An O atom (bonded to 3 In and 1 Zn; 2.93 Å from the defect) at an O vacancy (charge 0; the missing O was bonded to 2 In and 2 Zn; nearest metals Zn at 1.6 Å, In at 2.0 Å, Zn at 2.1 Å, In at 2.3 Å and Zn at 3.4 Å) in In-Zn-O in the amorphous phase (In:Zn at. ratio 1:1) was studied in r²SCAN (remark: such values missed their lab check; a learned potential made the glass; it may ionize in a larger cell), where its ¹⁷O quadrupolar coupling constant C_Q equals -2.42 MHz and its quadrupolar asymmetry equals 0.67.
Within HSE06 on r2SCAN geometries, an O atom (bonded to 3 In and 1 Zn; 3.03 Å from the defect) at interstitial H (charge -1; as a hydroxyl; nearest metals In at 2.3 Å, Zn at 2.5 Å, In at 2.6 Å, Zn at 2.8 Å and In at 2.9 Å) in amorphous 4:2:3 indium-gallium-zinc oxide (remark: such values missed their lab check; a learned potential made the glass; metals trap two of the electrons, and in HSE06 such forms are almost never as stable as charge +1; includes a lasting rearrangement of the glass) is found to have a ¹⁷O quadrupolar coupling constant C_Q of -3.47 MHz.
Within r2SCAN ΔSCF on r2SCAN+rVV10 geometries, an O atom (in ClMoO2; bonded to Mo) of the adsorbed product of the step MoO2Cl2 → MoO2Cl* + Cl* on clean β-Ga2O3(010) slab (surface coverage 0.73 nm⁻²) (remark: not checked against measurements; the surface is metastable, as it has a lower form; the product may have lower forms; less sure, as electrons probably drifted into a level that the hole pulls down) is found to have an O 1s BE shift (reference: O attached to Mo in MoO2Cl2 vapor) of -1.04 eV and a screening term in ΔE_B(O 1s) relative to Mo-bound O in MoO2Cl2(g) of -1.41 eV.
Within ωB97M-V/SMD//B3LYP-D4, aqueous germanium–hydrogen bond oxidation in the Ge(SiH3)2(OH)–H cluster model of SiGe with H2O2 as the oxidant (3 extra explicit waters, c(etchant) = 1 mol/L, oxidation in one step) (remark: this method missed its lab check; probably too high, as this functional overestimates saddles with a long O-O bond) is found to have a Gibbs energy barrier at 25 °C measured from the free reactants (Ge-H and O-O bond scission, Ge-O and H-O bond formation, transfer of 3 H) of 154.0 kJ/mol.
a free-standing wurtzite (P6_3mc) GaN(10-10) slab with 6 cation layers (2×1 lateral supercell (A = 33 Å²), top and bottom surfaces each carrying 1 NH3) was studied in one-shot HSE06 on r2SCAN+rVV10 orbitals and geometries (remark: not checked against measurements), where its surface energy (mean of both faces, relative to the crystal and free NH3 at 0 K) equals 0.84 J m⁻², its energy relative to bulk wurtzite (P63mc) and isolated NH3 at 0 K equals 144.3 meV per cation and its energy of adsorption on the initially bare film, per NH3 (negative when energetically favoured) equals -1.963 eV.
Hf dopant on the Al sublattice at the (21-30)-plane 180° domain wall in wurtzite AlN (IDB* with kinks every 2½ cells, wall stepping by motion of these kinks, -2% biaxial strain perpendicular to the polar axis, charge state +1, one defect per 81 Å² of wall area) was studied in r2SCAN on r2SCAN+rVV10 geometries (remark: not checked against measurements; uncorrected for its images' field, which can attract the wall), where its E_b to the domain wall (positive if attractive) equals 0.015 eV and its abs(E_domain 1 − E_domain 2) of the defect equals 0.000 eV.
silicon substituted on the hafnium site at the 180° domain wall on (100) in ferroelectric Pca2_1 HfO2 (DW type: tetragonal pattern conserved with no polar-layer offset, charge: 0, defect position in nonpolar parent cell: (0.5, 0, 0.5), DW area per defect: 51 Å², DW motion: O stays in its cation tetrahedron) was studied in r2SCAN+rVV10 (remark: not checked against measurements; the wall slides freely from some places; the fixed cell favours places midway through a step; depends on the cell's width; a well on the path isn't counted), where its highest overall energy barrier for domain-wall motion past the defect in the easier direction equals 1.635 eV and its ΔE_barrier for the DW to pass the defect, overall, harder direction equals 1.636 eV.
the entrance-channel complex of the gas-phase Co(CO)2(NO) + H2O → CoH(OH)(CO)2(NO) oxidative addition (singlet spin state) was studied in ωB97X-D3(BJ) (remark: spin-contaminated), where its ΔS(298 K, 1 bar) relative to separated reactants equals -132.5 J/(mol K), its Hirshfeld fragment charge (first reactant) equals -0.20 e and its magnitude of the net spin population on the first reactant's atoms equals 0.01.
Within r2SCAN ΔSCF on r2SCAN+rVV10 geometries, a surface O atom (bonded to Si, and to Hf of the adsorbate; 0.3 Å below the adsorbate-free surface's top heavy atom) beside the adsorbed product of the step O-HfI3* + H2S → O-HfI2(SH)* + HI (earlier: HfI4 binds at O-H and loses I as HI) on α-cristobalite SiO2(101) surface with 4.9 single silanol groups per nm² (surface coverage 0.61 nm⁻²) (remark: its lab check passed, but had no case like this; the product may have lower forms) is found to have an O 1s core-level binding energy (CLBE, from the surface's pre-adsorption vacuum level, aligned to one measured peak) of 537.09 eV, an O 1s BE shift from the substrate signal of -0.88 eV, an initial-state component of the O 1s binding energy shift with respect to the substrate line of -0.05 eV and an O 1s XPS shift due to final-state effects, measured from the substrate's own peak of -0.83 eV.
Within HSE06-D3(BJ)//r2SCAN+rVV10 with a ωB97M-V cluster correction, the reaction N-SiH(NMe2)2* + H → N-SiH(NMe2)* + HNMe2 (ligand's removal by a hydrogen atom; following N-H* + SiH(NMe2)3 → N-SiH(NMe2)2* + HNMe2; the grafted Si is bonded to one NH of the surface) on β-Si3N4(0001) with 6.0 NH2 and 6.0 NH per nm² (1.50 nm² cell) (remark: not checked against measurements) is found to have a binding energy before reaction (negative if bound) of -0.03 eV and an energy of reaction between isolated reactants and isolated products of 0.22 eV.
Within HSE06 on r2SCAN geometries, cleavage fracture on (01-12) planes in SiC (#186) (4H structure, cleaved so that each side keeps part of one atomic plane, leaving C outermost on both) (remark: not checked against measurements; may depend on the slab's thickness) is found to have a relaxed W_sep (1×1 cell, total for the two surfaces) of 6.93 J m⁻².
Within CCSD(T)//ωB97X-D3(BJ), gaseous SiH3Br (name: bromosilane) (remark: not checked against measurements; the ion is at best metastable) is found to have an EA (adiabatic) of -0.06 eV and a VDE (anion) of 1.92 eV.
Within transition-state theory on rev-vdW-DF2//r2SCAN+rVV10, AlCl3 adsorbed on clean (111) facet of Cu (slab cell with a surface area of 0.88 nm²) (remark: this method missed its lab check on desorption) is found to have a molecular desorption activation energy from the local Arrhenius slope at 250 °C of 1.13 eV, a log10 k_des (k_des in s⁻¹) for desorption of the intact molecule at 150 °C of 2.4, a log10 k_des (k_des in s⁻¹) for desorption of the intact molecule at 250 °C of 5.0, a log10 k_des (k_des in s⁻¹) for desorption of the intact molecule at 350 °C of 6.8 and a log10 k_des (k_des in s⁻¹) for desorption of the intact molecule at 450 °C of 8.0.
Within HSE, Fe_Ga in indium gallium zinc oxide InGaZnO4 (#10) (Ga and Zn ordered in rows, charge +1, spin 2, about Cs symmetry, nucleus: Zn with 4 O at 1.97 to 2.00 Å, 3.33 Å from the atom with the most spin, mean of 2 alike) (remark: the sign means little, as η is near 1) is found to have a zinc-67 nuclear quadrupole coupling constant (NQCC) of 7.86 MHz and a η_EFG of 0.95.
a freestanding (001)-oriented tetragonal HfO2 (P42/nmc) thin film with a thickness of 6 cation layers (indexed using lattice constants 3.6 × 3.6 × 5.2 Å, double-sided O adsorption as peroxo species, +2 O per face per lateral cell of 25 Å²) was studied in HSE06 on r2SCAN+rVV10 geometries (remark: not checked against measurements; it may have no barrier to the lower form; only metastable; the k-mesh can miss a band edge), where its E_EA from the bulk CB edge on the high-vacuum-level side of the film equals 4.00 eV and its bulk-referenced electron affinity (lower-vacuum-level side) equals 2.36 eV.
Within r2SCAN+rVV10, an O atom (bonded to H and C) of intact adsorbed HCOOH on bare alpha-Al2O3 (0001) (surface coverage 0.73 nm⁻²) (remark: at best metastable, as a reacted form is lower) is found to have an O-H bond distance of 0.97 Å, an O-C bond distance of 1.31 Å and a height along the surface normal, measured from the adsorbate-free slab's topmost heavy atom of 3.7 Å.
Within r2SCAN-D4//ωB97X-D3(BJ), the gas-phase ion-pair formation e⁻ + SiH3(iPr-amd) → SiH3⁻ + iPr-amd⁺ (rearranged) + e⁻ (iPr-amd: N,N'-diisopropylacetamidinato) (remark: not checked against measurements) is found to have a 0 K thermochemical threshold energy of 7.95 eV.
the step in which adsorbed Ir(CH2CHCH2)(CO)3 and adsorbed H react to give adsorbed Ir(CO)3 and adsorbed CH3CHCH2 on Al/Ir-terminated IrAl(110) was studied in RPBE//rev-vdW-DF2 (remark: only an estimate, as no saddle converged), where its activation barrier with respect to the separately adsorbed reactants equals 0.64 eV.
Within r²SCAN, the Mg primary knock-on atom (PKA) in magnesium oxide MgO (#225) (E_PKA = 97.2 eV, one run, T = 0 K, 184 atoms, CN = 6 (O), initial velocity along [-0.1 0.11 -1], 8° off the PKA→bonded neighbor vector, impact parameter b = 0.3 Å to O 2.1 Å ahead) (remark: not checked against measurements) is found to have a stored energy of the relaxed damage of 10.05 eV.
Within r2SCAN+rVV10//rev-vdW-DF2, adsorbed SiHOC(CH3)(CHC(CH3)(O)) on Rh(111) (remark: the same calculation in rev-vdW-DF2 missed its lab check; the slab's lower magnetic state isn't used) is found to have a formation energy relative to CH4(g), H2O(g), SiH4(g) and H2(g) of 2.10 eV.
wurtzite GaN alloyed with Sc at 41.7% of cation sites, with Sc filling contiguous (0001) planes in turn (Ga28Sc20N48 supercell, zero stress) was studied in r2SCAN+rVV10, where its crystallographic density equals 4.860 g/cc, its effective polar-mode frequency perpendicular to the c-axis equals 533 1/cm and its effective polar phonon frequency (∥ c) equals 499 1/cm.
the asymmetric 76° grain boundary (-1 -5 2)/(-1 1 0) in C49 ZrSi2 was studied in r2SCAN + Landauer transport (remark: this method missed its lab check on pure metals' clean boundaries), where its specific resistance equals 4.57 fΩ m², its average electron reflection coefficient, incident from the (-1 -5 2) grain equals 60.9 %, its average electron reflection coefficient, incident from the (-1 1 0) grain equals 58.5 % and its areal Landauer conductance equals 0.1307 ×10¹⁵ S/m².
Within ωB97M(2)//PBE0-D3(BJ), the gas-phase reaction Al(N(CH3)2)2Cp → AlH(N(CH3)2)Cp + CH3NCH2 (remark: not checked against measurements) is found to have an enthalpy of reaction at 298 K of 145.3 kJ/mol.
Within r²SCAN, polar orthorhombic (Pca21) HfO2 with Ca on 3.12% of the cation sites and compensating vacancies on 1.56% of the O sites ((001) film at +1% biaxial strain, one quasi-random Hf31CaO63 cell, single domain, axis 1 the long one and 3 along the polarization as counted from fluorite) (remark: not checked against measurements) is found to have a d33,f along the film normal of -4.01 pm/V.